Computed values

When a free-standing HfO₂ slab (parent phase: antipolar orthorhombic Pbca, orientation: (100), cation layers: 6) (1 adsorbed NH₃ per face per 26 Å² surface unit cell, indices based on a 10.0 × 5.2 × 5.0 Å unit cell) is calculated with r2SCAN on r2SCAN+rVV10 geometries (remark: not checked against measurements), the surface energy (mean of both faces, relative to the crystal and free NH3 at 0 K) is 1.14 J/m², the energy relative to the bulk monoclinic (P21/c) phase and free NH3 at 0 K is 356.5 meV per cation, the energy of the crystal that it was cut from relative to the bulk monoclinic (P21/c) phase is 44.1 meV per cation and the energy change from the bare film (per NH3 taken up, negative if favorable) is -1.592 eV.

We ran one-shot HSE06 on r2SCAN+rVV10 orbitals and geometries on a slab model of the orthorhombic Pca21 Hf₀.₅Zr₀.₅O₂ (010) surface (free-standing, 6 cation layers) (slab with 1 additional O per side in a 27 Å² cell forming surface peroxide, c as the polar axis, Hf planes alternating with Zr planes) (remark: not checked against measurements) and found that its surface energy (mean of both faces, relative to the crystal and free O2 at 0 K) is 1.98 J/m², its energy relative to the bulk monoclinic (P21/c) phase and free O2 at 0 K is 613.5 meV per cation, its energy of the crystal that it was cut from relative to the bulk monoclinic (P21/c) phase is 66.1 meV per cation, its energy change from the bare film (per O added as a peroxide, taking up O2, negative if favorable) is 0.246 eV and its change in ionisation energy from the bare film (from the bulk band edge, mean of both faces) is -0.01 eV.

We ran r2SCAN on r2SCAN+rVV10 geometries on a slab model of the tetragonal ZrO₂ (112) surface (P42/nmc, free-standing, 12 cation layers) (Miller indices referred to a 3.6 × 3.6 × 5.2 Å cell, clean surface) (remark: not checked against measurements) and found that its surface energy (mean of both faces) is 1.66 J/m², its energy relative to the bulk monoclinic (P21/c) phase is 398.3 meV per cation, its energy of the crystal that it was cut from relative to the bulk monoclinic (P21/c) phase is 79.8 meV per cation and its magnitude of the difference between its faces' vacuum levels is 0.00 eV.